Calculated properties

Q: What does ωB97M-V//r²SCAN+rVV10 give for N2/Si0.5Ge0.5(100) with OH bonded to the dimer Si and H bonded to the dimer Ge, alternating from side to side along the row (molecular adsorption, coverage 0.82 nm⁻²) (remark: not checked against measurements; one random arrangement of the alloy)?
A: The E_ads (negative for stable adsorption) is -0.15 eV.

Task: estimate the ωB97M-V//r²SCAN+rVV10 result for Hf(OMe)4 adsorbed on hydroxylated α-Al2O3(0001), with 15.3 bridging OH per nm² (molecular adsorption, coverage 0.73 nm⁻²) (remark: not checked against measurements; counts from the monomer, though the vapour can be largely dimers).
Answer: E_ads (negative for stable adsorption) -1.83 eV

Task: estimate the vdW-DF2 result for 2,2,6,6-tetramethyl-3,5-heptanedione (enol) adsorbed on bare Cu(111) (coverage 0.67 per nm², intact) (remark: the same calculation in r2SCAN+rVV10 missed its lab check).
Answer: E_ads (negative for stable adsorption) -0.66 eV

Task: estimate the RPBE-D3//r²SCAN+rVV10 result for SiMe3(NHSiMe3) adsorbed on fluorinated monoclinic ZrO2(-111), with 18.0 F per nm² (molecular adsorption, coverage 0.75 nm⁻²) (remark: not checked against measurements; the surface is metastable, as it has a lower form; a bond of the surface opens).
Answer: E_ads (negative for stable adsorption) -1.04 eV

Task: estimate the ωB97M-V//r²SCAN+rVV10 result for aniline adsorbed on chlorinated monoclinic HfO2(-111), with 2.3 terminal Cl and 6.9 bridging Cl per nm² (coverage 0.76 per nm², intact) (remark: not checked against measurements).
Answer: E_ads (negative for stable adsorption) -0.73 eV

Q: What does optB88-vdW//rev-vdW-DF2 give for N2H4 adsorbed on Mo(110) precovered with 6.2 Br per nm² (1.12 nm² cell) (remark: the same calculation in rev-vdW-DF2 missed its lab check on clean surfaces)?
A: The adsorption energy (negative values indicate binding) is -1.55 eV and the E_ads − E_ads(clean surface), positive if weaker is 0.17 eV.

Task: estimate the RPBE-D3//r²SCAN+rVV10 result for AlMe2Cl adsorbed on Si(100)-(2×1), with one NH2 and one H on each dimer, and every NH2 on the same side of the row (molecular adsorption, coverage 0.85 nm⁻²) (remark: not checked against measurements; counts from the monomer, though the vapour can be largely dimers).
Answer: E_ads (negative for stable adsorption) -1.45 eV

Task: estimate the HSE06-D3//r²SCAN+rVV10 result for SiH4 adsorbed on α-quartz SiO2(10-10) with 7.6 vicinal silanols per nm² (coverage 0.76 per nm², intact) (remark: the same calculation in r2SCAN+rVV10 missed its lab check).
Answer: E_ads (negative for stable adsorption) -0.24 eV

Task: estimate the optB88-vdW//rev-vdW-DF2 result for C6H6 adsorbed on W(110) (remark: the same calculation in rev-vdW-DF2 missed its lab check).
Answer: adsorption energy (negative values indicate binding) -2.29 eV and E_f (vs. CH4(g), H2(g)) 3.99 eV

Task: estimate the rev-vdW-DF2//r²SCAN+rVV10 result for pyridine adsorbed on bare Cu2O(111) (molecular adsorption, coverage 0.81 nm⁻²).
Answer: E_ads (negative for stable adsorption) -1.67 eV

Task: estimate the r²SCAN+rVV10 result for AlMe2Cl adsorbed on amorphous InGaZnO4 with 6.9 OH per nm² (coverage 0.86 per nm², intact) (remark: not checked against measurements; one small patch, and a learned potential made the glass; counts from the monomer, though the vapour can be largely dimers; the surface is metastable, as it has a lower form; a bond of the surface opens).
Answer: E_ads (negative for stable adsorption) -2.31 eV

Q: What does rev-vdW-DF2 give for cyclo[CH2CH2CH2CH2CH2] adsorbed on Mo/N-terminated β-Mo2N(001) (remark: this method missed its lab check)?
A: The adsorption energy (negative values indicate binding) is -0.63 eV and the E_f (vs. CH4(g), H2(g)) is 2.83 eV.